First-principles data

Within r²SCAN, an O atom (bonded to 3 In and 1 Zn; 3.47 Å from the defect) at an O vacancy holding one H (charge -1; as H on metal; the missing O was bonded to 1 In, 1 Ga and 2 Zn; nearest metals Ga at 1.5 Å, In at 1.9 Å, Zn at 2.2 Å, In at 3.0 Å and In at 3.6 Å) in amorphous indium gallium zinc oxide with an atomic ratio of In:Ga:Zn = 2:1:2 (remark: not checked against measurements; a learned potential made the glass; metals trap two of the electrons, and in HSE06 such forms are almost never as stable as charge +1; without the cell's charged background, about 0.2 eV higher per unit of positive charge; with the core hole its sign may differ) is found to have an O 1s BE shift (initial state only) vs. mean O BE of the defect-free film of -0.20 eV and a defect-induced initial-state shift in the O 1s binding energy of the same atom of -0.05 eV.
the reaction Ti(N(CH3)2)2(CH3)Cl* + H* → Ti(N(CH3)2)2Cl* + CH4* on Al-terminated γ-TiAl(110) was studied in harmonic transition-state theory on optB88-vdW//rev-vdW-DF2 (remark: the same calculation in rev-vdW-DF2 missed its lab check on barriers), where its log10(kf/s⁻¹) at 200 °C, per site at unit coverages equals 0.0, its log10(kf/s⁻¹) at 300 °C, per site at unit coverages equals 2.4, its log10(kf/s⁻¹) at 400 °C, per site at unit coverages equals 4.1 and its log10 of the reverse rate coefficient in s⁻¹ per surface site at 300 °C, for unit coverages of the reacting species equals -3.1.
a free-standing (010) film of 6 cation layers cut from monoclinic (P21/c) ZrO2 (in-plane lattice relaxed, with areas as cut, bare) was studied in HSE06 on r²SCAN+rVV10 geometries (remark: not checked against measurements), where its specific surface energy (mean of both faces) equals 1.24 J m-2, its ΔE vs. bulk monoclinic (P21/c) equals 346.3 meV per cation and its size of the vacuum-level shift from one face to the other equals 0.00 eV.
Within ωB97M-V/C-PCM//B3LYP-D4, the reaction HF + GeF₃(SnH₃) → GeF₄ + SnH₄ in aqueous solution (1 M undissociated species in pure water, implicit solvent only) (remark: checked against only a few measurements) is found to have a Gibbs free energy of reaction at 25 °C of 40.8 kJ mol⁻¹.
Within BEEF-vdW on rescaled rev-vdW-DF2 geometries, boron replacing one host atom in the outermost plane of the iridium (111) surface (B displaced from the lattice site after relaxation) (remark: the same calculation in rev-vdW-DF2 missed its lab check on pure metals) is found to have a reaction energy of B-for-Ir substitution by BH₃ gas, with 3/2 H₂(g) and solid Ir as by-products of 0.09 eV and an energy of the impurity at this site relative to the same kind of site 4.4 Å deep (negative means more stable here) of -0.69 eV.
Within HSE06 ΔSCF on r²SCAN+rVV10 geometries, a surface O atom (bonded to H and Si, and to B of the adsorbate; donating an H bond to O; 0.1 Å below the adsorbate-free surface's top heavy atom) beside intact adsorbed BCl3 on α-cristobalite SiO₂(101) surface with 4.9 single silanol groups per nm² (θ = 0.61 nm⁻²) (remark: its lab check passed, but had no case like this) is found to have an O 1s BE (vs. E_vac of the adsorbate-free surface, one-point calibration to experiment) of 540.17 eV and an O 1s core-level shift with respect to the substrate line of 2.22 eV.
Interstitial nitrogen diffusion in rutile GeO₂ in P4₂/mnm (path: the lowest for long-range travel, charge +1) was studied in HSE06 (remark: not checked against measurements), where its ΔP_min, lowest principal value of the transition-state elastic dipole tensor less the orientational average of the ground-state one (P > 0 for expansion) equals -16.8 eV, its intermediate principal value of the saddle-point elastic dipole tensor relative to the orientation-averaged ground state (positive = expansive) equals -5.6 eV and its largest eigenvalue of ΔPij = Pij(saddle) − ⟨Pij(ground state)⟩ averaged over orientations (positive for lattice expansion) equals 17.7 eV.
Within r²SCAN + transition-state theory with r²SCAN vibrations, a silicon self-interstitial in TiSi₂ in Fddd (axes labelled so that c > b > a) (remark: this method missed its lab check on diffusion in compounds; the barrier is too low for transition-state theory) is found to have a base-10 logarithm of the a-axis defect diffusivity in cm²/s at 300 °C of -3.3.
Within r²SCAN-D4//ωB97X-D3(BJ), the gas-phase dissociative ionization e⁻ + SiH2(NHtBu) → SiH2⁺ + NHtBu + 2 e⁻ (remark: not checked against measurements) is found to have a thermochemical threshold Eth(0 K) of 12.25 eV.
Al in place of one Ru atom in the top plane of the Al/Ru-terminated RuAl(110) surface was studied in BEEF-vdW on rescaled rev-vdW-DF2 geometries (remark: the same calculation in rev-vdW-DF2 missed its lab check on pure metals), where its E_sub (Al replacing Ru, solid Al and Ru as references) equals -0.78 eV and its energy of the impurity at this site relative to the same kind of site 4.2 Å deep (negative means more stable here) equals -1.07 eV.
An In atom (bonded to 5 O; to 6 O without the defect; 3.95 Å from the defect) at an O vacancy (charge +2; the missing O was bonded to 1 In, 1 Ga and 2 Zn; nearest metals Zn at 2.4 Å, In at 2.4 Å, Zn at 2.6 Å, Ga at 2.8 Å and Ga at 3.6 Å) in amorphous indium gallium zinc oxide with an atomic ratio of In:Ga:Zn = 1:1:2 was studied in r²SCAN (remark: not checked against measurements; a learned potential made the glass; includes a lasting rearrangement of the glass; without the cell's charged background, about 0.2 eV higher per unit of positive charge; with the core hole its sign may differ), where its In 1s BE shift (initial state only) vs. mean In BE of the defect-free film equals 0.15 eV and its defect-induced initial-state shift in the In 1s binding energy of the same atom equals 0.17 eV.
Within HISS, dangling bond on a silicon atom with two Si and one O nearest neighbors, in the vicinity of the HfSiO₄/Si(001) interface (0.7 Å into the Si from interface 1, the upper (001) face of Si against HfSiO4, total charge 0, reaction: Si• + H2 → Si-H + H) (remark: one path at one site in one model; the released atom ends up bonded, not free; the same calculation in HSE06 missed its lab check) is found to have an initial-state energy relative to the isolated neutral dangling bond and gas-phase H₂ of 0.17 eV, an energy of the transition state with respect to the neutral dangling bond plus free H₂ of 1.02 eV and a reaction energy at infinite separation of reactants and products of 0.91 eV.